Calculated properties

According to hybrid DFT (HSE06), Cd3Ni2Co [P4/mmm, #123] has an enthalpy of formation of 0.3 eV/atom.
At the rVV10 level, Hg4C4PN7 [P1, #1] shows an enthalpy of formation of 0.4 eV/atom.
At the DFT (PBEsol) level, PdTe3Se2 [P2/m, #10] shows an enthalpy of formation of -0.2 eV/atom.
According to hybrid DFT (HSE06), ordered NaAlSe0.5S1.5 [P1, #1] has an enthalpy of formation of -1.3 eV/atom.
According to hybrid DFT (HSE06), AgRu2Ta [I-4m2, #119] has an enthalpy of formation of 0.1 eV/atom.
According to LAK, La3PdAl3Si2 [P-62m] has an enthalpy of formation of -0.7 eV/atom.
According to DFT (PBEsol), CaAuZn3 [I4mm] has an enthalpy of formation of -0.4 eV/atom.
At the PET-MAD-S 1.6 (machine-learned potential) level, Al4GaNPAs3 [Cm] shows an enthalpy of formation of -0.6 eV/atom.
According to DFT (LDA), GaPt6Hf [P4/mmm, #123] (remark: doubtful: it includes the strain energy of another functional's geometry) has an enthalpy of formation of -0.8 eV/atom.
According to hybrid DFT (HSE06), AlNb2MoC2 [P3m1, #156] (remark: doubtful: it includes the strain energy of another functional's geometry) has an enthalpy of formation of -0.5 eV/atom.
At the rVV10 level, Ta3Mo3Sb2 [R32] shows an enthalpy of formation of 0.0 eV/atom.
At the WC level, PtLa2CaO [P4/mmm, #123] (remark: doubtful: it includes the strain energy of another functional's geometry) shows an enthalpy of formation of -1.5 eV/atom.
According to r2SCAN+D3(BJ), Nb2HfSe6 [P-31m, #162] has an enthalpy of formation of -1.1 eV/atom.
At the DFT (r2SCAN) level, YGaO3 [Pcca] shows an enthalpy of formation of -2.9 eV/atom.
At the PET-OMAD-S (machine-learned potential) level, ordered W0.5Mo0.5Pt [P4/mmm, #123] shows an enthalpy of formation of -0.3 eV/atom.
According to hybrid DFT (HSE06), ordered HfTaSi0.25Ge0.75 [Amm2, #38] has an enthalpy of formation of -0.7 eV/atom.
At the DFT (r2SCAN) level, LiLu2RuO6 [P21/c] shows an enthalpy of formation of -2.7 eV/atom.
At the hybrid DFT (HSE06) level, Cs2KCu3As2 [R-3m] shows an enthalpy of formation of -0.4 eV/atom.
According to optPBE-vdW, As2Te5 [Fdd2, #43] (remark: doubtful: it relaxed to a cell whose proportions differ from the given one's by over 8%) has an enthalpy of formation of 0.1 eV/atom.
According to SevenNet-0 (machine-learned potential), Sn5SiP6 [Cm, #8] (remark: doubtful: it includes the strain energy of another functional's geometry) has an enthalpy of formation of 0.0 eV/atom.
At the LAK level, ordered LiNaSe0.5Te0.5 [P4mm, #99] shows an enthalpy of formation of -1.0 eV/atom.
According to optB88-vdW, Al3CuRh2 [P4/mmm, #123] has an enthalpy of formation of -0.8 eV/atom.
At the SOGGA level, CdNa2STe [P3m1, #156] shows an enthalpy of formation of -0.8 eV/atom.
At the LAK level, MoV2P3 [R32, #155] (remark: doubtful: it includes the strain energy of another functional's geometry) shows an enthalpy of formation of -0.7 eV/atom.